{"compound": "uncovered (111) face of iridium", "system": "C atom (in a molecule with no bond to the surface; bonded to H, N and 2 C; one of 2 alike) of intact adsorbed SiH3(NiPr2), coverage 0.98 × 10¹⁴ cm⁻²", "method": "RPBE ΔSCF on r2SCAN+rVV10 geometries", "remark": "its lab check passed, but had no case like this; at best metastable, as a reacted form is lower", "EB(C 1s) (EF = 0, calibrated to one experimental line) [eV]": 284.66}
{"compound": "HfO2/SiO2 on Si0.75Ge0.25(001) strained to Si", "system": "added C atom (bonded to 1 H at 1.14 Å and 3 Si at 1.93 to 1.95 Å; 2.7 Å into the Si0.75Ge0.25 from the Si0.75Ge0.25/SiO2 interface at the channel's upper face) at C on Si's site with added H (charge -1; 3.0 Å into the Si0.75Ge0.25 from the Si0.75Ge0.25/SiO2 interface at the channel's upper face) in a stack", "method": "PBEsol ΔSCF on HSE06 geometries", "remark": "atoms' shifts narrowly missed their lab check; one small model of the interface; the alloy is an ordered stand-in", "C 1s BE referenced to the Si₀.₇₅Ge₀.₂₅ VBM (calibrated to a single experimental peak) [eV]": 283.47}
{"compound": "uncovered (111) face of copper", "system": "C atom (bonded to 3 H and C) of intact adsorbed AlH3(NEtMe2), coverage 1.14 × 10¹⁴ cm⁻²", "method": "r2SCAN ΔSCF on r2SCAN+rVV10 geometries", "remark": "its lab check passed, but had no case like this; at best metastable, as a reacted form is lower; the hole is probably overscreened in this small cell; a charge-transfer final state, so the main line may lie higher", "EB(C 1s) (EF = 0, calibrated to one experimental line) [eV]": 286.05}
{"compound": "(101) surface of α-cristobalite SiO₂ with a single-silanol density of 4.9 nm⁻²", "system": "C atom (in C8H19HfN2O2; bonded to 3 H and C; C-C 1.53 Å; one of 2 alike) of the adsorbed product of the step O-Hf(NEtMe)3* + AcOH → O-Hf(NEtMe)2(OAc)* + HNEtMe (earlier: Hf(NEtMe)4 binds at O-H and loses NEtMe as HNEtMe), coverage 0.61 × 10¹⁴ cm⁻²", "method": "r2SCAN ΔSCF on r2SCAN+rVV10 geometries", "remark": "its lab check passed, but had no case like this; the product may have lower forms", "C 1s core ionization energy (relative to the vacuum level of the surface with no adsorbate, calibrated using one experimental peak) [eV]": 289.69}
{"compound": "amorphous Si₃N₄ slab terminated by NH₂ (4.3 nm⁻²) and NH (4.3 nm⁻²)", "system": "C atom (in a molecule with no bond to the surface; bonded to 3 H and N; one of 4 alike) of intact adsorbed SiMe2(NMe2)2, coverage 0.86 × 10¹⁴ cm⁻²", "method": "HSE06 ΔSCF on r2SCAN+rVV10 geometries", "remark": "its lab check passed, but had no case like this; one small patch, and a learned potential made the glass; the surface is metastable, as it has a lower form", "C 1s core ionization energy (relative to the vacuum level of the surface with no adsorbate, calibrated using one experimental peak) [eV]": 290.06}
{"compound": "bare amorphous Al2O3", "system": "C atom (in C2H5; bonded to 3 H and C) of reacted ZnEt2 (split into C2H5Zn (on O) and C2H5 (on Al)), coverage 0.90 per nm²", "method": "PBEsol ΔSCF on r2SCAN+rVV10 geometries", "remark": "its lab check passed, but had no case like this; one small patch, and a learned potential made the glass; other products may be lower", "C 1s core ionization energy (relative to the vacuum level of the surface with no adsorbate, calibrated using one experimental peak) [eV]": 290.06}
{"compound": "uncovered (0001) face of cobalt", "system": "C atom (bonded to H and 2 C, and to 3 Co of the surface) of intact adsorbed CoCp2, coverage 1.19 × 10¹⁴ cm⁻²", "method": "r2SCAN ΔSCF on r2SCAN+rVV10 geometries", "remark": "its lab check passed, but had no case like this; partly dissociated, with a bond stretched by over 18%; at best metastable, as a reacted form is lower", "EB(C 1s) (EF = 0, calibrated to one experimental line) [eV]": 284.56}
{"compound": "clean monoclinic ZrO₂(-111) surface", "system": "C atom (bonded to 2 F and C) of intact adsorbed hexafluorobutadiene, coverage 0.75 × 10¹⁴ cm⁻²", "method": "HSE06 ΔSCF on r2SCAN+rVV10 geometries", "remark": "its lab check passed, but had no case like this; at best metastable, as a reacted form is lower", "C 1s core ionization energy (relative to the vacuum level of the surface with no adsorbate, calibrated using one experimental peak) [eV]": 294.80}
{"compound": "Y₂O₃(111) (bixbyite, clean surface)", "system": "C atom (in C5HF6O2; bonded to 3 F and C; one of 2 alike) of reacted hexafluoroacetylacetone (enol) (split into C5HF6O2 (on Y) and H (on O)), coverage 0.52 × 10¹⁴ cm⁻²", "method": "PBEsol ΔSCF on r2SCAN+rVV10 geometries", "remark": "its lab check passed, but had no case like this; other products may be lower; less sure, as electrons probably drifted into a level that the hole pulls down", "C 1s core ionization energy (relative to the vacuum level of the surface with no adsorbate, calibrated using one experimental peak) [eV]": 297.68}
{"compound": "bare hexagonal La₂O₃(0001) surface", "system": "C atom (bonded to 3 H and Si; one of 6 alike) of intact adsorbed SiMe3(NHSiMe3), coverage 0.83 × 10¹⁴ cm⁻²", "method": "HSE06 ΔSCF on r2SCAN+rVV10 geometries", "remark": "its lab check passed, but had no case like this; a little less sure, as it converged slowly", "C 1s core ionization energy (relative to the vacuum level of the surface with no adsorbate, calibrated using one experimental peak) [eV]": 289.20}
{"compound": "pristine GaN(10-10)", "system": "C atom (bonded to O and 2 C) of intact adsorbed acetylacetone (enol), coverage 1.01 × 10¹⁴ cm⁻²", "method": "r2SCAN ΔSCF on r2SCAN+rVV10 geometries", "remark": "its lab check passed, but had no case like this; at best metastable, as a reacted form is lower; less sure, as electrons probably drifted into a level that the hole pulls down", "C 1s core ionization energy (relative to the vacuum level of the surface with no adsorbate, calibrated using one experimental peak) [eV]": 291.87}
{"compound": "F/AlN(0001) at θ = 0.75 F per surface Al", "system": "C atom (bonded to 3 H and C; C-C 1.55 Å) of intact adsorbed ZnEt2, coverage 1.00 × 10¹⁴ cm⁻²", "method": "r2SCAN ΔSCF on r2SCAN+rVV10 geometries", "remark": "its lab check passed, but had no case like this; the slab has an unscreened polarization field; the slab's own field lowers the top's lines by roughly 0.55 eV against the substrate's; at best metastable, as a reacted form is lower; a bond of the surface opens", "C 1s core ionization energy (relative to the vacuum level of the surface with no adsorbate, calibrated using one experimental peak) [eV]": 291.44}
{"compound": "amorphous HfO2 with 6.7 F per nm²", "system": "C atom (bonded to 3 H and Si; one of 6 alike) of intact adsorbed SiMe3(NHSiMe3), coverage 0.84 per nm²", "method": "r2SCAN ΔSCF on r2SCAN+rVV10 geometries", "remark": "its lab check passed, but had no case like this; one small patch, and a learned potential made the glass; the surface is metastable, as it has a lower form", "C 1s core ionization energy (relative to the vacuum level of the surface with no adsorbate, calibrated using one experimental peak) [eV]": 289.82}
{"compound": "hydroxyl-terminated wurtzite ZnO(0001) with bridging OH at a surface density of 5.6 nm⁻²", "system": "C atom (in C4H12InN2; bonded to 3 H and N; C-N 1.46 Å; one of 2 alike) of the adsorbed product of the step O-H* + In(NMe2)3 → O-In(NMe2)2* + HNMe2, coverage 0.92 × 10¹⁴ cm⁻²", "method": "PBEsol ΔSCF on r2SCAN+rVV10 geometries", "remark": "its lab check passed, but had no case like this; the slab has an unscreened polarization field; the slab's own field lowers the top's lines by roughly 0.2 eV against the substrate's; the product may have lower forms", "C 1s core ionization energy (relative to the vacuum level of the surface with no adsorbate, calibrated using one experimental peak) [eV]": 288.80}
{"compound": "m-HfO₂(010) between W(110) electrodes", "system": "added C atom (bonded to 3 W at 2.09 to 2.21 Å and 2 Hf at 2.23 to 2.38 Å; 1.4 Å outside the electrode's outer plane) at C on O's site (1.4 Å outside the electrode's outer plane) in a stack", "method": "LAK ΔSCF on r2SCAN geometries", "remark": "atoms' shifts narrowly missed their lab check; one small model of the interface; atoms move off their sites; the oxide's binding energies are probably too high", "C 1s core-electron binding energy (CEBE) from the Fermi level, with one-line calibration to experiment [eV]": 282.45}
{"compound": "amorphous InGaZnO₄ bearing 6.9 OH groups per square nanometer", "system": "C atom (bonded to 3 H and N; C-N 1.48 Å; one of 2 alike) of intact adsorbed Hf(NEtMe)4, coverage 0.43 × 10¹⁴ cm⁻²", "method": "r2SCAN ΔSCF on r2SCAN+rVV10 geometries", "remark": "its lab check passed, but had no case like this; one small patch, and a learned potential made the glass; the surface is metastable, as it has a lower form; at best metastable, as a reacted form is lower", "C 1s core ionization energy (relative to the vacuum level of the surface with no adsorbate, calibrated using one experimental peak) [eV]": 290.48}
{"compound": "clean NiSi(010) (Pnma setting, b the shortest axis)", "system": "C atom (bonded to 3 H and C) of intact adsorbed BuSH, coverage 0.89 × 10¹⁴ cm⁻²", "method": "PBEsol ΔSCF on r2SCAN+rVV10 geometries", "remark": "its lab check passed, but had no case like this; the thin slab distorts; the surface is metastable, as it has a lower form; at best metastable, as a reacted form is lower; the hole is probably overscreened in this small cell", "EB(C 1s) (EF = 0, calibrated to one experimental line) [eV]": 284.69}
{"compound": "uncovered (0001) face of titanium", "system": "C atom (in C5HF4O2; bonded to 2 F and C; one of 2 alike) of reacted hexafluoroacetylacetone (enol) (split into C5HF4O2 (on Ti), 2 × F (on Ti) and H (on Ti)), coverage 0.84 × 10¹⁴ cm⁻²", "method": "PBEsol ΔSCF on r2SCAN+rVV10 geometries", "remark": "its lab check passed, but had no case like this; other products may be lower", "EB(C 1s) (EF = 0, calibrated to one experimental line) [eV]": 288.32}
{"compound": "clean, distorted cubic TaN(100) surface", "system": "C atom (bonded to 2 H, N and C; one of 4 alike) of intact adsorbed Hf(NEtMe)4, coverage 0.65 × 10¹⁴ cm⁻²", "method": "PBEsol ΔSCF on r2SCAN+rVV10 geometries", "remark": "its lab check passed, but had no case like this; the thin slab distorts; the surface is metastable, as it has a lower form; the slab is probably too thin, so it may be 0.4 eV off; the hole is probably overscreened in this small cell", "EB(C 1s) (EF = 0, calibrated to one experimental line) [eV]": 286.43}
{"compound": "unpassivated germanium (100) in the p(2×2) tilted-dimer structure", "system": "C atom (bonded to H, N and C; C-N 1.34 Å, C-C 1.41 Å) of intact adsorbed pyrrole, coverage 0.78 × 10¹⁴ cm⁻²", "method": "r2SCAN ΔSCF on r2SCAN+rVV10 geometries", "remark": "less sure, as electrons probably drifted into a level that the hole pulls down", "C 1s core ionization energy (relative to the vacuum level of the surface with no adsorbate, calibrated using one experimental peak) [eV]": 290.34}
{"compound": "metal-insulator-metal stack of monoclinic (010) HfO₂ with (001) TiN electrodes", "system": "added C atom (bonded to 5 Ti at 2.04 to 2.16 Å; in the electrode's outer plane) at C on N's site (in the electrode's outer plane) in a stack", "method": "PBEsol ΔSCF on r2SCAN geometries", "remark": "atoms' shifts narrowly missed their lab check; one small model of the interface; the stack has a lower, rebuilt form; the oxide's binding energies are probably too high", "C 1s core-electron binding energy (CEBE) from the Fermi level, with one-line calibration to experiment [eV]": 282.26}
{"compound": "pristine Cu₂O(111)", "system": "C atom (in C5HF6O2; bonded to H and 2 C) of reacted hexafluoroacetylacetone (enol) (split into C5HF6O2 (on Cu) and H (on O)), coverage 0.81 × 10¹⁴ cm⁻²", "method": "HSE06 ΔSCF on r2SCAN+rVV10 geometries", "remark": "its lab check passed, but had no case like this; another termination may be more stable; the surface is metastable, as it has a lower form; includes a rearrangement of the slab; other products may be lower; less sure, as electrons probably drifted into a level that the hole pulls down", "C 1s core ionization energy (relative to the vacuum level of the surface with no adsorbate, calibrated using one experimental peak) [eV]": 289.97}
{"compound": "amorphous Ta₂O₅ bearing 4.7 OH groups per square nanometer", "system": "C atom (in C9H24N3Zr; bonded to 3 H and N; one of 3 alike) of the adsorbed product of the step O-H* + Zr(NEtMe)4 → O-Zr(NEtMe)3* + HNEtMe, coverage 0.79 × 10¹⁴ cm⁻²", "method": "HSE06 ΔSCF on r2SCAN+rVV10 geometries", "remark": "its lab check passed, but had no case like this; one small patch, and a learned potential made the glass; the surface is metastable, as it has a lower form; the product may have lower forms", "C 1s core ionization energy (relative to the vacuum level of the surface with no adsorbate, calibrated using one experimental peak) [eV]": 290.24}
{"compound": "bare β-Ga2O3(010)", "system": "C atom (in C4F5; bonded to 2 F and C, and to Ga of the surface) of reacted hexafluorobutadiene (split into F (on Ga) and C4F5 (on Ga and O)), coverage 0.73 per nm²", "method": "PBEsol ΔSCF on r2SCAN+rVV10 geometries", "remark": "its lab check passed, but had no case like this; the surface is metastable, as it has a lower form; other products may be lower", "C 1s core ionization energy (relative to the vacuum level of the surface with no adsorbate, calibrated using one experimental peak) [eV]": 293.91}
{"compound": "pristine TiN(100)", "system": "C atom (in C6H14N; bonded to H, N and 2 C; one of 2 alike) of the adsorbed product of the step SiH3(NiPr2) → SiH3* + NiPr2*, coverage 0.86 × 10¹⁴ cm⁻²", "method": "RPBE ΔSCF on r2SCAN+rVV10 geometries", "remark": "its lab check passed, but had no case like this; the product may have lower forms; the hole is probably overscreened in this small cell", "EB(C 1s) (EF = 0, calibrated to one experimental line) [eV]": 286.30}
{"compound": "silicon (100) surface (2×1) whose dimers each carry one hydrogen atom and one OH group, with all the groups on the same side of the row", "system": "C atom (in a molecule with no bond to the surface; bonded to 2 H, O and C) of intact adsorbed SiMe3(OEt), coverage 0.85 × 10¹⁴ cm⁻²", "method": "PBEsol ΔSCF on r2SCAN+rVV10 geometries", "remark": "its lab check passed, but had no case like this; the surface is metastable, as it has a lower form", "C 1s core ionization energy (relative to the vacuum level of the surface with no adsorbate, calibrated using one experimental peak) [eV]": 291.71}
{"compound": "(2×1)-reconstructed bare diamond(100) surface with unbuckled dimers", "system": "surface C atom (bonded to H and 3 C; 0.1 Å above the adsorbate-free surface's top heavy atom) beside reacted MeOH (split into CH3O (on C) and H (on C)), coverage 0.99 × 10¹⁴ cm⁻²", "method": "HSE06 ΔSCF on r2SCAN+rVV10 geometries", "remark": "other products may be lower", "C 1s core ionization energy (relative to the vacuum level of the surface with no adsorbate, calibrated using one experimental peak) [eV]": 290.55, "C 1s CLS relative to the substrate component [eV]": -0.45}
{"compound": "uncovered (111) face of platinum", "system": "C atom (in C2H5Al; bonded to 2 H, C and Al) of reacted AlEt3 (split into C2H5Al (on Pt) and 2 × C2H5 (on Pt)), coverage 0.94 × 10¹⁴ cm⁻²", "method": "RPBE ΔSCF on r2SCAN+rVV10 geometries", "remark": "its lab check passed, but had no case like this; other products may be lower", "EB(C 1s) (EF = 0, calibrated to one experimental line) [eV]": 283.43}
{"compound": "uncovered (110) face of molybdenum", "system": "C atom (bonded to 2 H and 2 C) of intact adsorbed Si(nPr)(OMe)3, coverage 0.65 × 10¹⁴ cm⁻²", "method": "RPBE ΔSCF on r2SCAN+rVV10 geometries", "remark": "its lab check passed, but had no case like this; at best metastable, as a reacted form is lower; the hole is probably overscreened in this small cell; a charge-transfer final state, so the main line may lie higher", "EB(C 1s) (EF = 0, calibrated to one experimental line) [eV]": 286.56}
{"compound": "uncovered (110) face of tungsten", "system": "C atom (in CH3N; bonded to 3 H and N) of the adsorbed product of the step NMe2* → NMe* + CH3* (earlier: NMe2 is adsorbed alone), coverage 0.88 × 10¹⁴ cm⁻²", "method": "r2SCAN ΔSCF on r2SCAN+rVV10 geometries", "remark": "its lab check passed, but had no case like this; the product may have lower forms", "EB(C 1s) (EF = 0, calibrated to one experimental line) [eV]": 285.22}
{"compound": "(000-1)-oriented 4H-SiC with all top-layer C atoms capped 1:1 by H", "system": "surface C atom (bonded to 3 Si, and to O of the adsorbate; level with the adsorbate-free surface's top heavy atom) beside reacted O2 (turned into HO2 (with H from the slab, on C)), coverage 1.02 × 10¹⁴ cm⁻²", "method": "HSE06 ΔSCF on r2SCAN+rVV10 geometries", "remark": "other products may be lower", "C 1s core ionization energy (relative to the vacuum level of the surface with no adsorbate, calibrated using one experimental peak) [eV]": 287.83, "C 1s CLS relative to the substrate component [eV]": 1.86}
{"compound": "pristine RuAl(110)", "system": "C atom (bonded to H and 2 C, and to Al and Ru of the surface; one of 2 alike) of intact adsorbed (benzene)(1,3-cyclohexadiene)ruthenium, coverage 1.00 × 10¹⁴ cm⁻²", "method": "r2SCAN ΔSCF on r2SCAN+rVV10 geometries", "remark": "its lab check passed, but had no case like this; partly dissociated, with a bond stretched by over 18%; at best metastable, as a reacted form is lower", "EB(C 1s) (EF = 0, calibrated to one experimental line) [eV]": 284.52}